First-principles data

With MACE-MPA-0 (machine-learned potential), we obtain for CoNi3GeSi3 in Pm (+6.75% [100]/[010] shear strain) a strain energy E_s of 21.40 meV/atom and a τ of 8.174 GPa.

Calculations on NaCrP2S7 in C2 (-1.2% biaxial strain in the (001) plane) with PET-OMat-S (machine-learned potential) yield a strain energy E_s of 1.345 meV/atom and a mean in-plane stress (negative in compression) of -0.741 GPa.

With SevenNet-l3i5 (machine-learned potential), we obtain for Ni2GeSi in Pmn2_1 ((001)-plane biaxial strain: +3%, cell clamped out of plane) a strain energy E_s of 23.30 meV/atom and a mean in-plane stress (negative in compression) of 8.947 GPa.

Calculations on 6H-SiC in P63mc (+1% biaxial strain in the (0001) plane) with Tersoff (force field) yield a strain energy E_s of 3.564 meV/atom and a mean in-plane stress (negative in compression) of 5.740 GPa.

Calculations on SrMn2As2 in P-3m1 (under biaxial strain of -1% in the (0001) plane) with PET-OMat-S (machine-learned potential) (remark: not the ground state) yield a strain energy E_s of 0.897 meV/atom and a mean in-plane stress (negative in compression) of -0.668 GPa.

Calculations on InGaSb2 in P3m1 (under biaxial strain of +2% in the (0001) plane) with PBEsol yield a strain energy E_s of 7.240 meV/atom and a mean in-plane stress (negative in compression) of 1.786 GPa.

With PET-OMat-S (machine-learned potential), we obtain for Sc2AsPO8 in I-4m2 (under biaxial strain of -1.5% in the (001) plane) a strain energy E_s of 3.724 meV/atom and a mean in-plane stress (negative in compression) of -3.598 GPa.

With PBE+D3(BJ), we obtain for W2Se3Te in Imm2 ((010)-plane biaxial strain: -1.5%, cell clamped out of plane) a strain energy E_s of 6.698 meV/atom and a mean in-plane stress (negative in compression) of -3.436 GPa.

Calculations on Ni4AuCuSn2 in Amm2 (+1% [100] uniaxial strain, lateral dimensions fixed) with SevenNet-l3i5 (machine-learned potential) yield a strain energy E_s of 0.840 meV/atom and a uniaxial stress (tension positive) of 1.856 GPa.

With PBEsol, we obtain for Ba2CaB2O6 in C2/m (under biaxial strain of -3% in the (001) plane) a strain energy E_s of 16.83 meV/atom and a mean in-plane stress (negative in compression) of -6.505 GPa.

With PET-OMAD-S (machine-learned potential), we obtain for TiZr2TaSi4 in Pmm2 (+2.4% uniaxial deformation along [010]) a strain energy E_s of 4.335 meV/atom and a uniaxial stress (tension positive) of 3.535 GPa.

Calculations on SiGe5N8 in Pm (under biaxial strain of -1.5% in the (001) plane) with r2SCAN yield a strain energy E_s of 6.951 meV/atom and a mean in-plane stress (negative in compression) of -6.007 GPa.

With PBE+D3(BJ), we obtain for TiSnSe4 in P3m1 (under biaxial strain of -1% in the (0001) plane) a strain energy E_s of 2.164 meV/atom and a mean in-plane stress (negative in compression) of -1.402 GPa.

With PET-MAD-S 1.6 (machine-learned potential), we obtain for PtInSn in F-43m (+1.2% uniaxial deformation along [001]) a strain energy E_s of 0.643 meV/atom and a uniaxial stress (tension positive) of 0.808 GPa.

Calculations on CuGaW2O8 in P2 (-3% uniaxial strain along [100], other dimensions held) with PET-OMat-S (machine-learned potential) yield a strain energy E_s of 6.959 meV/atom and a uniaxial stress (tension positive) of -6.725 GPa.

Calculations on Sn2Ge5Si5 in P1 (+1.5% [010]/[001] shear strain) with PW91 yield a strain energy E_s of 0.614 meV/atom and a τ of 0.515 GPa.

Calculations on Si2CN4 in Aea2 (under biaxial strain of +1.2% in the (001) plane) with PBEsol yield a strain energy E_s of 4.398 meV/atom and a mean in-plane stress (negative in compression) of 4.824 GPa.

Calculations on a sheet of LiCuBr2 (+1% uniaxial strain in its plane, at right angles to a shortest lattice vector) with LDA yield a strain energy E_s of 0.083 meV/atom and a uniaxial membrane stress (negative in compression) of 0.214 N/m.

With revTPSS, we obtain for sudburyite (palladium antimonide) in P6_3/mmc (under biaxial strain of +3% in the (10-10) plane) (remark: doubtful) a strain energy E_s of 12.59 meV/atom.

With PET-OMat-S+D3(BJ) (machine-learned potential), we obtain for a two-dimensional crystal of In2SeS (in-plane strain: +0.5%, biaxial) a strain energy E_s of 0.383 meV/atom and a mean in-plane stress (σ_xx + σ_yy)/2 (negative in compression) of 0.350 N/m.

Calculations on CsCl-type RbBr in Pm-3m (+2.25% uniaxial strain along [110]) with PBEsol yield a strain energy E_s of 0.966 meV/atom and a uniaxial stress (tension positive) of 0.455 GPa.

Calculations on CdHg2Zn3O6 in Cm ((100)-plane biaxial strain: +3%, cell clamped out of plane) with PBEsol yield a strain energy E_s of 15.59 meV/atom and a mean in-plane stress (negative in compression) of 5.840 GPa.

With PBE, we obtain for α-cesium chloride in Pm-3m (under biaxial strain of -0.75% in the (111) plane) a strain energy E_s of 0.369 meV/atom and a mean in-plane stress (negative in compression) of -0.157 GPa.

With LDA, we obtain for δ-tungsten mononitride (+3.6% [1-100] uniaxial strain, lateral dimensions fixed) (remark: doubtful) a strain energy E_s of 26.52 meV/atom.

With PET-OMat-S (machine-learned potential), we obtain for PtNi3Al4 in P4/mmm ((100)-plane biaxial strain: +2%, cell clamped out of plane) a strain energy E_s of 10.24 meV/atom and a mean in-plane stress (negative in compression) of 6.138 GPa.

With r2SCAN, we obtain for LiNa2CuSe2 in P-6m2 (under biaxial strain of -1% in the (0001) plane) a strain energy E_s of 1.602 meV/atom and a mean in-plane stress (negative in compression) of -1.315 GPa.

Calculations on Sr4CuCoN4 in C2/m (under biaxial strain of +0.5% in the (001) plane) with RPBE yield a strain energy E_s of 0.378 meV/atom and a mean in-plane stress (negative in compression) of 0.622 GPa.

With PBEsol, we obtain for CdHgSTe in P3m1 (under biaxial strain of -2% in the (0001) plane) a strain energy E_s of 6.129 meV/atom and a mean in-plane stress (negative in compression) of -1.608 GPa.

With PBE, we obtain for SrBaHf2O6 in P4/mmm (under biaxial strain of -0.8% in the (110) plane) a strain energy E_s of 2.054 meV/atom and a mean in-plane stress (negative in compression) of -2.676 GPa.

With WC, we obtain for Li2O in Fm-3m (+3.6% biaxial strain in the (110) plane, other dimensions held) a strain energy E_s of 12.28 meV/atom and a mean in-plane stress (negative in compression) of 6.231 GPa.

Calculations on Ag5CuSn2 in Pm (-1% uniaxial strain along [001]) with PET-MAD-S 1.6 (machine-learned potential) yield a strain energy E_s of 0.238 meV/atom and a uniaxial stress (tension positive) of -0.450 GPa.

With GFN1-xTB (tight binding), we obtain for MoSSe in P6_3mc (under biaxial strain of +2.4% in the (0001) plane) (remark: doubtful: it relaxed to a cell whose proportions differ from the given one's by over 8%) a strain energy E_s of 11.12 meV/atom and a mean in-plane stress (negative in compression) of 3.762 GPa.